Simulation summary

At the DD-PBE0 on HSE06 geometries level, the Zn-Fe pair (Zn_Si–Fe_i) in Si-I (charge 0, spin 2, about Cs symmetry, nucleus: Fe with 1 Zn at 2.41 Å and 9 Si at 2.48 to 2.91 Å, part of the defect and with the most spin) shows a N↑ − N↓ in the atom's Voronoi cell of 2.812 electrons.